## IrCuAl3 [P3m1], on the lattice of NiCuAl3
PBEsol results
calculated VBM–CBM gap: 0.00 eV

## Sn₂GeSiO₈ [Cmmm, no. 65]
PBEsol results
unit-cell parameter a: 6.362 Å
unit-cell parameter b: 6.491 Å
lattice constant c: 6.021 Å
density: 6.226 g cm⁻³
nearest-neighbor distance averaged over all atoms: 1.865 Å
shortest bond length from Ge to its first coordination sphere: 1.857 Å

## Sn₇C [P-43m, no. 215], under biaxial strain of -3% in the (001) plane
r2SCAN results
DOS within ~0.2 eV of EF: 0.263 states/eV per atom
total energy per atom referenced to zero strain: 11.30 meV/atom
mean in-plane stress σ∥ (positive = tensile): -2.059 GPa

## SnWO₅ [I4mm, no. 107], P = 8 GPa
PBEsol results
unit-cell parameter a: 5.256 Å
lattice constant c: 8.740 Å
density: 5.261 g cm⁻³
nearest-neighbor distance averaged over all atoms: 1.827 Å
shortest bond length from Sn to its first coordination sphere: 1.942 Å
first-shell Sn bond distance (max.): 1.956 Å